Compound	Space group	System	Functional	Remark	Surface energy [J/m²]
Fe7Co	Fmmm	(110) surface, 5.9 Å film	PET-OMat-S (machine-learned potential)	-	2.45
monoclinic Ga1 In1 P1 Sb1(010) surface	Cm, no. 8	6.3 Å slab	DFT-r2SCAN	-	0.57
rhombohedral In1 Sb1 Te2(10-10) surface	R-3m, no. 166	5.1 Å slab	HISS	doubtful: it includes the strain energy of another functional's geometry	0.17
cubic MgScRhPd intermetallic	F-43m, no. 216	(110) facet, 4.5 Å slab	DFT-HSE06	doubtful: it includes the strain energy of another functional's geometry	1.37
orthorhombic Cu2 Mg1 S2 Se2 Si1(110) surface	Fmm2, no. 42	11.0 Å slab	DFT (LDA)	doubtful: it includes the strain energy of another functional's geometry	0.92
tetragonal Zr4TiZn intermetallic	P4/mmm, no. 123	(110) facet, 8.7 Å slab	SG4	doubtful: it includes the strain energy of another functional's geometry	1.73
monoclinic titanium vanadium nitride (Ti3V2N4)	C2/m, no. 12	(001) facet, 12.4 Å slab	DFT (LDA)	doubtful: it includes the strain energy of another functional's geometry	2.79
orthorhombic gallium aluminum arsenide (GaAl2As3)	Cmc2_1, no. 36	(110) facet, 12.0 Å slab	DFT (LDA)	doubtful: it includes the strain energy of another functional's geometry	0.76
hexagonal Sc6ZnBi2 intermetallic	P-62m, no. 189	(10-10) facet, 13.5 Å slab	DFT-r2SCAN	-	1.05
YMoN3	Pmc21	(110) surface, 12.1 Å film	DFT (LDA)	doubtful: it includes the strain energy of another functional's geometry	1.59
Fe2PtNi	I-4m2	(100) surface, 5.5 Å film	vdW-DF2	doubtful: it includes the strain energy of another functional's geometry	1.83
tetragonal ScTaGa intermetallic	P4/nmm, no. 129	(001) facet, 14.9 Å slab	DFT-HSE06	doubtful: it includes the strain energy of another functional's geometry	1.00
monoclinic Cl2 Hg1 O2 Pb2(110) surface	C2/m, no. 12	7.3 Å slab	DFT-r2SCAN	-	0.32
hexagonal Ti4Ir3 intermetallic	P6_3/m, no. 176	(0001) facet, 11.0 Å slab	DFT-HSE06	doubtful: it includes the strain energy of another functional's geometry	2.47
tetragonal Sb1 Sc2 Te1(110) surface	P4/mmm, no. 123	14.5 Å slab	DFT-PBEsol	-	0.52
trigonal indium gallium phosphide (InGaP2)	P3m1, no. 156	(11-20) facet, 6.0 Å slab	PET-OMat-S (machine-learned potential)	-	0.57